{"formula": "CsPb2F5", "sg": "I4/mmm", "case": "(100) surface, 4.7 Å film", "xc": "PBEsol", "remark": "doubtful: the cells may differ in a second way, such as a distortion that only some of them made, so their differences needn't come from the stated change", "ionization potential [eV]": 5.9}